Crystal	Space group	Case	Functional	Remark	Result
Ga₂TeS	P3m1	P3m1 order with 17% unlike pairs	HSE06+D3	-	volumetric mass density 4.702 g/cm3; mean distance to the closest neighbouring atom 2.465 Å; a 3.840 Å; lattice constant c 33.09 Å
Cs2RbMnO4	Imm2	spins up-up-down	DFT-PBEsol	-	mean distance to the closest neighbouring atom 2.099 Å
Pb3O4	Pbam	-	DFT-HSE06	-	calculated smallest direct gap 2.644 eV; reciprocal of the direction-averaged inverse hole effective mass 0.662 m0
CrTi₃N₄	R-3m	-	rMS-RPBEl	-	electronic density of states near the Fermi level (within about 0.2 eV) 0.328 states/eV per atom; spin polarization near the Fermi level -21.46 %; largest atomic spin magnetic moment 2.398 μB
diantimony triselenide	-	2D sheet	HSE06@PBE	-	calculated smallest direct gap 1.452 eV
MnSiN2	P63/mmc	-	HISS	not the ground state	G_VRH 180.9 GPa; Young's modulus (Voigt–Reuss–Hill average) 434.6 GPa; C11 382.9 GPa; C12 89.37 GPa; C13 136.8 GPa; C33 855.5 GPa
2H-strontium nickelate	-	+3% uniaxial strain along [1-100]	PET-OMat-S+D3(BJ) (machine-learned potential)	-	strain energy 5.079 meV atom⁻¹; uniaxial stress (tension positive) 4.455 GPa
double perovskite CrSr₂SbO₆	C2/m	spins parallel	DFT-r2SCAN	-	V/N 12.3 Å3/atom
Sn₃SrBa₂O₉	P4/mmm	-	DFT-PBEsol	-	calculated band gap 0.96 eV
cadmium metasilicate	P2₁/c	-2% uniaxial strain along [010]	DFT-r2SCAN	-	conduction-band effective mass 0.39 m0
In₃Pd	Pmmn	-	DFT-r2SCAN	-	volumetric mass density 8.392 g/cm3; mean distance to the closest neighbouring atom 2.766 Å; a 3.297 Å; b lattice parameter 6.012 Å; lattice constant c 9.003 Å; average first-shell bond length around the In site 3.080 Å
Cu₃V	P6₃/mmc	-	PBEsol+SOC	-	electronic density of states near the Fermi level (within about 0.2 eV) 0.928 states/eV per atom; largest atomic spin magnetic moment 1.731 μB; largest orbital moment magnitude on any atom 0.006 μB
Ga₂Co₅Mn	I4/mmm	-	MACE-MPA-0 (machine-learned potential)	-	V/N 11.7 Å3/atom
Sn₄AgAu	Imma	-	DFT-PBEsol	-	electronic density of states near the Fermi level (within about 0.4 eV) 0.431 states/eV per atom
Ni₈As₂P	C2/m	+1.6% biaxial strain in the (001) plane	r2SCAN+rVV10	-	electronic density of states near the Fermi level (within about 0.4 eV) 0.526 states/eV per atom; strain energy 3.899 meV atom⁻¹; average in-plane normal stress (+ tensile, − compressive) 3.401 GPa
vacancy-ordered double perovskite Rb₂SeBr₆	-	-1.2% uniaxial strain along [111]	DFT-HSE06	-	calculated band gap 2.65 eV
Cd5SeTe4	I-4	+4.5% shear strain between [110] and [001]	bond-order (force field)	-	strain energy 4.373 meV atom⁻¹; τ 0.958 GPa
Mo₄WTa₅	P4/mmm	-	MACE-MPA-0 (machine-learned potential)	-	bulk modulus K 277 GPa
C₃BrN	P2₁/m	at 8 GPa	HSE06+D3	-	V/N 14.0 Å3/atom
vanadium(IV) oxide	Pa-3	on the lattice of SnO2	DFT-PBEsol	-	electronic density of states near the Fermi level (within about 0.4 eV) 0.743 states/eV per atom; spin polarization near the Fermi level 99.87 %; largest atomic spin magnetic moment 1.077 μB
TiTa2Ge2	P4/mbm	+4.5% shear strain between [001] and [100]	PET-OMAD-S (machine-learned potential)	-	strain energy 11.63 meV atom⁻¹; τ 5.193 GPa
In₃N₂As	I-4m2	-	DFT-r2SCAN	-	V/N 19.2 Å3/atom
In₂TaZr₃C₂	P3m1	-	r2SCAN+rVV10	-	formation energy from the elements -0.78 eV per atom
NiCuTi₄	P4/mmm	at 8 GPa	DFT-r2SCAN	-	V/N 14.1 Å3/atom
Ga₂IrO₆	Pnnm	+2% uniaxial strain along [100]	DFT (LDA)	-	calculated band gap 0.00 eV
ScGe₃	P6₃/mmc	-	PET-OMat-S (machine-learned potential)	-	formation energy from the elements -0.26 eV per atom
CrScO₄	I4₁/amd	spins ferromagnetic	OFR2	-	net magnetization 0.17 μB per atom
AlAsS4	I-4	-	PET-OMat-S (machine-learned potential)	-	G_VRH 9.21 GPa; Young's modulus (Voigt–Reuss–Hill average) 22.90 GPa; C11 30.30 GPa; C12 -2.13 GPa; C13 18.14 GPa; C33 30.02 GPa
Ag₃Na₃Sb₂	R-3m	-	MACE-MPA-0 (machine-learned potential)	-	formation energy from the elements -0.28 eV per atom
CaNi2Sb2	C2/m	-	WC	-	electronic density of states near the Fermi level (within about 0.2 eV) 0.483 states/eV per atom
Au₃CuMn₂	Cmmm	-	PET-OMat-S (machine-learned potential)	doubtful: it relaxed to a cell whose proportions differ from the given one's by over 8%	bulk modulus K 121 GPa
Rh₄V₄As₃P	Pm	-	DFT-HSE06	-	net magnetization 0.65 μB per atom